Simulation summary

[r2SCAN-D4//ωB97X-D3(BJ)] gas-phase dissociative electron attachment e⁻ + InMe3(NMe3) → InMe3⁻ + NMe3 (remark: not checked against measurements): thermochemical threshold at 0 K = 0.47 eV
[ωB97X-D3(BJ)] the gas-phase silylation InF3 + Si2H6 → In(SiH3)F2 + SiH3F: S(products) − S(reactants) at 298 K and 1 bar = 9.6 J/(mol K), change in zero-point energy on reaction = 3.6 kJ/mol
[r2SCAN] V_O with added H near the a-HfO2/a-In3GaZn2O8 interface, 0.1 Å into the amorphous HfO2 from interface 1 (remark: one site in one model; a lower structure may be missing; the passivant doesn't stay bonded at the defect; includes a wider rearrangement of the stack; not checked against measurements): energy to release H to an interstitial site 5.6 Å into amorphous HfO2, Fermi level at the VBM of amorphous In3GaZn2O8 = 0.85 eV, binding energy (positive if bound) relative to interstitial H 5.6 Å into the amorphous HfO2, Fermi level at the CBM of amorphous In3GaZn2O8 = 0.85 eV
[rev-vdW-DF2//r2SCAN+rVV10] bare Pt(111), etch step CHF3(g) → CHF2 (on 1 Pt) + F (on 1 Pt) (CHF3 breaking its C-F bond), 1.07 nm² cell (remark: not checked against measurements; its electronic state is in doubt): adsorption energy before reaction (negative if bound) = -0.18 eV, reaction energy from the separated reactants to the product = 0.38 eV
[HSE06] N on O's site with added H near the interface of amorphous SiO2 on amorphous InGaZnO4 (model 2), 1.5 Å into the amorphous InGaZnO4 from interface 1 (remark: one site in one model; the passivant doesn't stay bonded at the defect; its depth differs with its charge): total spin magnetisation in charge state +4 = 2 μ_B, peak single-atom spin from Hirshfeld population analysis, on N, in the +4 charge state = 1.00 μ_B
[rev-vdW-DF2] adsorbed copper cluster of 4 atoms on single-layer MoTe2, lowest form found, unreacted with the surface (remark: the same calculation in r2SCAN+rVV10 missed its lab check): average adatom–adatom binding energy per atom of the cluster, isolated-adatom reference (positive = attractive) = 0.71 eV, E_(N−1) + E1 − EN (adsorbed clusters and isolated adatom) = 1.10 eV, E_form per atom (vs. bulk metal) = 1.53 eV, binding energy per atom relative to free atoms (positive = bound) = 2.07 eV, binding energy relative to separate adsorbed clusters of 2 and 2 atoms (positive if bound) = 1.24 eV
[RPBE//rev-vdW-DF2] CoH(PF3)4* fragmentation step giving CoH(PF3)3* + PF3* on a CoSi(100) slab with an Co/Si mixed termination (remark: only an estimate, as no saddle converged): ETS − E(gas-phase reactant) = 1.58 eV
[rev-vdW-DF2 on r2SCAN+rVV10 geometries] P-doped silica glass (PSG, atomic P/Si = 1/8, Si32P4O74 supercell), reaction P=O + NH3 → P(NH2)-OH of one molecule with one P=O bond, at one 1.45 Å bond picked for a low transition state, with the attacked P bonded to 4 O, and the double bond's O to 1 P (remark: barely checked against measurements; the glass is a bond-switching model; other bonds change too; probably about 0.2 eV too low, to judge by coupled cluster on molecules; includes the molecule's move from another atom, where it may react more easily): ΔE‡ relative to the molecule's lowest minimum beside the bond = 1.51 eV
[r2SCAN] amorphous In-Zn oxide (In:Zn = 5:1), In atom (with a share of the trapped electrons; neighbours O at 2.13, 2.23 and 2.39 Å; nearest metal In at 2.99 Å; 3.69 Å from the defect) at interstitial H (charge -1; as a hydroxyl; nearest metals Zn at 2.1 Å, In at 2.5 Å, In at 2.5 Å, In at 2.6 Å and In at 3.2 Å) (remark: such values missed their lab check, which had only other elements; a learned potential made the glass; it may ionize in a larger cell; metals trap two of the electrons, and in HSE06 such forms are almost never as stable as charge +1): ¹¹⁵In quadrupolar coupling constant C_Q = 301 MHz, electric-field-gradient (EFG) asymmetry η = 0.67
[ωB97M-V//ωB97X-D3(BJ)] gas-phase dissociative ionization e⁻ + CuCl(NMe3) → Cu(NMe3) + Cl⁺ + 2 e⁻ (remark: not checked against measurements): thermochemical threshold at 0 K = 18.02 eV
[scalar-relativistic r2SCAN] isolated neutral Al–Br diatomic system, lowest electronic state found: ΔE from the lowest to the next-lowest electronic configuration found at R = 0.7 Å = 0.28 eV, ΔE from the lowest to the next-lowest electronic configuration found at R = 0.8 Å = 0.69 eV, ΔE from the lowest to the next-lowest electronic configuration found at R = 0.9 Å = 0.93 eV
[r2SCAN+rVV10//rev-vdW-DF2] reaction Ti(N(CH3)2)2Cl2* → Ti(N(CH3)2)Cl2* + N(CH3)2* on Si-terminated C54-TiSi2(111) (remark: the same calculation in rev-vdW-DF2 missed its lab check): ETS − EIS, with the adsorbed reactant as initial state = 0.32 eV, ETS − E(gas-phase reactant) = -1.52 eV